TaN2F4 (space group No. 2) by DFT (LDA) (remark: doubtful: the cell's symmetry or starting geometry may have kept it from a lower structure) -> density of states N(E) averaged over approximately E_F ± 0.2 eV 0.677 states/eV per atom
Nb5Pb3 (space group No. 65) by HISS -> computed band gap E_g 0.00 eV
CuFeI4 (space group No. 82) by DFT (PBEsol) (remark: not the ground state; without LO-TO splitting) -> highest optical phonon frequency at Γ 228 cm^-1
FeAu2Rh (space group I-4m2), at 4 GPa by DFT (r2SCAN) -> density of states N(E) averaged over approximately E_F ± 0.2 eV 0.443 states/eV per atom, mean Fermi velocity ⟨v_F⟩ 5.466 10⁵ m/s, spin polarization near the Fermi level -38.60 %, largest on-site spin moment 3.439 μ_B
Ag2GeTe2S (space group No. 36), at 2 gigapascals by PET-OMat-S+D3(BJ) (machine-learned potential) (remark: without LO-TO splitting) -> highest optical phonon frequency at Γ 335 cm^-1
Zr3Ru (space group Immm) by DFT (r2SCAN) -> formation energy from the elements -0.33 eV per atom
TiNiCuAl (space group No. 216), at 4 gigapascals by AM05 -> density of states N(E) averaged over approximately E_F ± 0.2 eV 0.500 states/eV per atom, mean Fermi velocity ⟨v_F⟩ 3.139 10⁵ m/s
AgCu8 (space group No. 139) by MACE-MPA-0 (machine-learned potential) -> lowest optical-branch frequency at the BZ center (negative for an imaginary mode) 110.2 cm^-1
Sc2Se3 (space group P-3m1), on the lattice of Sc2S3 by HSE06+D3(BJ) -> computed lowest direct band-gap energy E_dir 2.560 eV [experimental value: unstrained Sc2Se3 (Fddd): band gap 2.13 eV]
NaBeAs (space group No. 187), fixed NaBeP cell by DFT (r2SCAN) -> lowest optical-branch frequency at the BZ center (negative for an imaginary mode) 145.2 cm^-1
Cu2InGaSe3S (space group P1) by SevenNet-0 (machine-learned potential) -> volume per atom 23.0 Å³ per atom
epsilon-Cu3Sn (space group No. 59), (010)-plane biaxial strain: -3.6%, cell clamped out of plane by DFT (PBEsol) -> density of states N(E) averaged over approximately E_F ± 0.2 eV 0.246 states/eV per atom, E_strain 36.58 meV/atom, avg. in-plane stress (+ = tension) -13.06 GPa